First-principles data

Au$_3$Ge (Pm$\bar{3}$m) by PET-OMAD-S (machine-learned potential) -> lowest optical phonon at the zone centre (negative if imaginary) 29.76 cm⁻¹
ZnRh$_2$In (Fm$\bar{3}$m), keeping the LiRh$_2$In lattice by HISS -> density of states within about 0.2 eV of the Fermi level 0.232 states/eV per atom
Hf$_2$GaN (Cm) by PBEsol -> density of states within about 0.4 eV of the Fermi level 0.336 states/eV per atom
HfTi$_2$S$_6$ (P$\bar{3}$1m), -1% isotropic strain within the (0001) plane by HSE06+D3(BJ) -> computed smallest direct gap 1.510 eV, energy relative to the unstrained cell 2.359 meV/atom, mean in-plane stress, positive in tension -2.023 GPa
monoclinic Ta2MoCN2 (Pm) by r2SCAN+D3(BJ) -> volume 11.2 Å³ per atom
Al$_5$P$_3$As$_2$ (R3m) by HSE06 -> computed smallest direct gap 3.142 eV
CsKPbF$_6$ (P3m1), -2% isotropic strain within the (0001) plane by r2SCAN -> static dielectric constant 11.9
PbSi$_7$C$_2$Ge$_6$ (Imm2) by MACE-MPA-0 (machine-learned potential) -> volume 19.5 Å³ per atom
gallium sesquitelluride (Ga$_2$Te$_3$) (P2$_1$/m) by B3PW91 -> computed smallest direct gap 0.938 eV
Sr$_4$CdCuP$_2$As$_2$ (Pm) by r2SCAN -> lattice constant a 7.654 Å, lattice constant b 4.230 Å, lattice constant c 9.372 Å, density 4.331 g/cm³, mean distance to the nearest neighbour 2.634 Å, β of the conventional cell 111.1 °
SiC (Imm2), -0.8% biaxial strain in the (100) plane by GFN1-xTB (tight binding) -> energy relative to the unstrained cell 2.163 meV/atom, mean in-plane stress, positive in tension -3.772 GPa
LaMoN$_3$ (Ama2) by PBEsol -> volume 15.9 Å³ per atom
Al$_3$AsSb$_2$ (I$\bar{4}$m2), uniaxial [001] strain of -3% by RS-DDH -> computed smallest direct gap 1.351 eV
monoclinic SSeTe2Zn4 (Cm, no. 8) by N12 -> computed smallest direct gap 0.616 eV
CsKCd$_2$OSe$_2$ (Cm) by r2SCAN+D3(BJ) -> static dielectric constant 10.5
In2S3 (C2/m) by r2SCAN -> lattice constant a 6.572 Å, lattice constant b 11.39 Å, lattice constant c 6.594 Å, density 4.662 g/cm³, mean distance to the nearest neighbour 2.579 Å, β of the conventional cell 109.8 ° [measured: In2S3 (β, I41/amd): density 4.63 g/cm³ (300 K)]
Sr4NiAu (P4/mmm) by HSE06 -> density of states within about 0.2 eV of the Fermi level 0.392 states/eV per atom, elastic constant C11 36.35 GPa, elastic constant C12 30.89 GPa, elastic constant C13 6.41 GPa, elastic constant C33 61.04 GPa, elastic constant C44 -0.86 GPa
TaW$_4$Ru (Cmm2) by PBEsol+SOC -> density of states within about 0.2 eV of the Fermi level 0.829 states/eV per atom
NbSnSSe$_3$ (P3m1) by HSE06+D3(BJ) -> volume 21.7 Å³ per atom
BaSr2CaSe3S (Pm) by PET-OMat-S (machine-learned potential) -> bulk modulus 42 GPa
ZrIrCoAl (F$\bar{4}$3m) by HSE06 -> lowest optical phonon at the zone centre (negative if imaginary) 165.8 cm⁻¹
SrMgCd$_2$Zn$_2$ (P$\bar{3}$m1) by HSE06 -> density of states within about 0.2 eV of the Fermi level 0.384 states/eV per atom
Si$_3$GeTe$_4$I$_4$ (P1), -0.75% isotropic strain within the (010) plane by rVV10 -> volume 35.5 Å³ per atom
Li$_2$BiSbSe$_4$ (P2/m) by PBEsol -> formation energy -0.69 eV per atom
Ba6InGaO10 (I-42m) by r2SCAN -> density of states within about 0.4 eV of the Fermi level 1.078 states/eV per atom
Sn$_2$PtSe$_3$S$_3$ (P1) by rVV10 -> volume 24.1 Å³ per atom
ScZnAlO$_4$ (R3m) by rigid-ion Morse (force field) -> bulk modulus 201 GPa
HgTe (F-43m), +2.4% biaxial strain in the (001) plane by PBEsol -> computed band gap 0.00 eV [measured: unstrained HgTe (F-43m): band gap 0.0 eV (300 K)]
B2 CoFe (Pm-3m) by PBEsol -> density of states within about 0.2 eV of the Fermi level 0.792 states/eV per atom, mean Fermi velocity 3.717 10⁵ m/s, spin polarisation near the Fermi level -59.89 %, largest spin moment on one atom 2.775 μB [measured: ordered moment 2.9 μB (for Fe)]
Na2PbCdCl6 (R3), +1.5% uniaxial strain along [1-100] by HSE12 -> computed band gap 4.91 eV
MgLaCuZn (Imm2) by PBEsol -> density of states within about 0.4 eV of the Fermi level 0.534 states/eV per atom
BaSrSn$_2$S$_4$ (P2/m) by HSE06 (remark: doubtful) -> hole mass (harmonic mean over directions) 0.504 m_e